formula	system	method	theoretical band-gap energy [eV]	lab value
aluminum antimonide AlSb	(001) biaxial strain, ε = +0.5%	GLLB-SC	1.9	unstrained AlSb (cubic, F-43m): band gap = 1.62 eV (298 K)